trigonal Mg6Co2Ag [P-3m1]
functional: r2SCAN
C13: 16.58 GPa
C33: 134.5 GPa
C44: 29.22 GPa
highest spin moment of any atom: 1.812 Bohr magnetons
Hill-averaged Poisson ratio: 0.253
longitudinal sound velocity vl (polycrystalline): 5.064 km s⁻¹

trigonal Ti2Ru [P-3m1]
functional: r2SCAN
C13: 132.9 GPa
C33: 246.5 GPa
C44: 90.22 GPa
highest spin moment of any atom: 1.286 Bohr magnetons
Hill-averaged Poisson ratio: 0.312
longitudinal sound velocity vl (polycrystalline): 6.199 km s⁻¹

rhombohedral Fe2Co2Sn [R-3m]
functional: r2SCAN
C13: 91.12 GPa
C33: 269.6 GPa
C44: 61.51 GPa
highest spin moment of any atom: 2.991 Bohr magnetons
orbital contribution to the magnetic moment of the most magnetic element: 0.049 Bohr magnetons
Hill-averaged Poisson ratio: 0.292

tetragonal Li4HfS4 [I-42m]
functional: WC
C13: 16.75 GPa
C33: 26.36 GPa
C44: 9.25 GPa
Hill-averaged Poisson ratio: 0.287
longitudinal sound velocity vl (polycrystalline): 3.790 km s⁻¹
aggregate shear-wave velocity VS: 2.070 km s⁻¹

tetragonal VCoGe [I4mm]
functional: PBEsol
C13: 178.0 GPa
C33: 266.6 GPa
C44: 101.4 GPa
Hill-averaged Poisson ratio: 0.339
longitudinal sound velocity vl (polycrystalline): 6.058 km s⁻¹
aggregate shear-wave velocity VS: 2.990 km s⁻¹

tetragonal Fe3Co4Si [I4/mmm]
functional: r2SCAN
C13: 151.0 GPa
C33: 323.5 GPa
C44: 156.4 GPa
highest spin moment of any atom: 3.147 Bohr magnetons
Hill-averaged Poisson ratio: 0.255
longitudinal sound velocity vl (polycrystalline): 6.830 km s⁻¹

Li2VF6 [P-31m]
functional: PBEsol
C13: 42.53 GPa
C33: 133.3 GPa
C44: 41.19 GPa
highest spin moment of any atom: 0.969 Bohr magnetons
Hill-averaged Poisson ratio: 0.251
longitudinal sound velocity vl (polycrystalline): 5.919 km s⁻¹

tetragonal Fe7Sn [I4/mmm]
functional: PBEsol
C13: 156.9 GPa
C33: 210.6 GPa
C44: 126.9 GPa
highest spin moment of any atom: 2.488 Bohr magnetons
Hill-averaged Poisson ratio: 0.309
longitudinal sound velocity vl (polycrystalline): 5.682 km s⁻¹

In4C2SSe [I-4]
functional: SOGGA
C13: 70.15 GPa
C33: 109.1 GPa
C44: 51.01 GPa
Hill-averaged Poisson ratio: 0.315
longitudinal sound velocity vl (polycrystalline): 4.733 km s⁻¹
aggregate shear-wave velocity VS: 2.461 km s⁻¹

rhombohedral LaKSeTe [R3m]
functional: BLYP
C13: 13.50 GPa
C33: 37.10 GPa
C44: 13.14 GPa
Hill-averaged Poisson ratio: 0.247
longitudinal sound velocity vl (polycrystalline): 3.276 km s⁻¹
aggregate shear-wave velocity VS: 1.899 km s⁻¹

rhombohedral Hf2ReMn3 [R-3m]
functional: PBEsol
C13: 167.0 GPa
C33: 355.6 GPa
C44: 75.95 GPa
highest spin moment of any atom: 1.167 Bohr magnetons
Hill-averaged Poisson ratio: 0.328
longitudinal sound velocity vl (polycrystalline): 4.937 km s⁻¹

hexagonal CaCdOS [P6_3mc]
functional: PBEsol
C13: 49.72 GPa
C33: 107.6 GPa
C44: 27.72 GPa
Hill-averaged Poisson ratio: 0.318
longitudinal sound velocity vl (polycrystalline): 5.027 km s⁻¹
aggregate shear-wave velocity VS: 2.597 km s⁻¹

trigonal ordered Na0.5Li0.5VS2 [P-3m1]
functional: HSE06
C13: 34.98 GPa
C33: 160.4 GPa
C44: 50.33 GPa
Hill-averaged Poisson ratio: 0.215
longitudinal sound velocity vl (polycrystalline): 6.838 km s⁻¹
aggregate shear-wave velocity VS: 4.119 km s⁻¹

tetragonal GdYIn2Al4 [P4/mmm]
functional: r2SCAN
C13: 32.35 GPa
C33: 146.4 GPa
C44: 56.98 GPa
highest spin moment of any atom: 7.118 Bohr magnetons
Hill-averaged Poisson ratio: 0.185
longitudinal sound velocity vl (polycrystalline): 5.054 km s⁻¹

tetragonal Li2AlBSe4 [I-4]
functional: r2SCAN
C13: 42.18 GPa
C33: 61.70 GPa
C44: 37.58 GPa
Hill-averaged Poisson ratio: 0.287
longitudinal sound velocity vl (polycrystalline): 4.649 km s⁻¹
aggregate shear-wave velocity VS: 2.540 km s⁻¹

KRbLa2O4 [P-6m2]
functional: r2SCAN
C13: 30.10 GPa
C33: 105.2 GPa
C44: 19.18 GPa
Hill-averaged Poisson ratio: 0.293
longitudinal sound velocity vl (polycrystalline): 4.806 km s⁻¹
aggregate shear-wave velocity VS: 2.601 km s⁻¹